We ran B3LYP on AgInBr2 (P-3m1) (+4.5% biaxial strain in the (0001) plane) and found that its calculated direct band gap is 2.743 eV. We ran HSE06@PBE on Zn4Te3S (P-43m) (-2.4% biaxial strain in the (001) plane, other dimensions held) and found that its calculated direct band gap is 2.060 eV. When trigonal Al$_{2}$PAs (No. 156) (biaxially strained by -4.5% in the (11-20) plane) is calculated with HSE06@PBE, the calculated direct band gap is 2.072 eV. We ran GGA-PBE on hexagonal Ge$_{3}$Si$_{3}$N$_{8}$ (No. 174) and found that its calculated direct band gap is 3.285 eV. When trigonal Zn$_{2}$CdSe$_{3}$ (No. 156) (ordered P3m1 structure with 33% unlike-atom pairs) is calculated with HSE06@PBE, the calculated direct band gap is 1.675 eV. We ran HSE on rhombohedral LuSc$_{2}$LaO$_{6}$ (No. 155) and found that its calculated direct band gap is 5.396 eV. We ran r²SCAN on a 2D form of HfSeTe (+2.4% equibiaxial in-plane strain) and found that its calculated direct band gap is 1.139 eV. We ran GGA-PBEsol on Ti2Pt2AlP (R3m) and found that its calculated direct band gap is 0.650 eV. When rhombohedral SnAl$_{2}$CaO$_{6}$ (No. 155) is calculated with r²SCAN, the calculated direct band gap is 1.726 eV. When tetragonal AlIn$_{2}$As$_{3}$ (No. 119) (uniaxial strain ∥ [110]: -3%) is calculated with GW (G₀W₀@PBE), the calculated direct band gap is 0.861 eV. When a sheet of IrNbS4 (on the lattice of TaNbS4) is calculated with PW91 (remark: doubtful: the gap is so narrow that the bands may be crossed or inverted), the calculated direct band gap is 0.177 eV. When HfSnS2Se2 (P3m1) (-3.6% biaxial strain in the (0001) plane, other dimensions held) is calculated with GGA-PBE (remark: doubtful: the gap is so narrow that the bands may be crossed or inverted), the calculated direct band gap is 0.994 eV. When cubic In$_{3}$SrNaP$_{4}$ (No. 215) (biaxially strained by +3% in the (001) plane) is calculated with r2SCAN+rVV10, the calculated direct band gap is 0.371 eV. When orthorhombic Zr$_{2}$PbBaO$_{6}$ (No. 25) is calculated with HSE06@PBE, the calculated direct band gap is 4.870 eV. We ran r²SCAN on orthorhombic AuCsSe (No. 63) (biaxially strained by +1.5% in the (001) plane) and found that its calculated direct band gap is 2.271 eV. We ran HSE06@PBE on tetragonal ZrHfSn$_{2}$O$_{6}$ (No. 123) and found that its calculated direct band gap is 2.747 eV.